First-principles data

We ran HSE06 on interstitial Fe in wurtzite GaN [P63mc] (charge +2, spin 2, about Cs symmetry, nucleus: Ga with 4 N at 1.89 to 2.06 Å and 1 Fe at 2.52 Å, 2.52 Å from the atom with the most spin, mean of 2 alike) (remark: the sign means little, as η is near 1) and found that its ⁶⁹Ga nuclear quadrupole coupling eQV_zz/h is 34.3 MHz and its quadrupole asymmetry parameter is 0.97.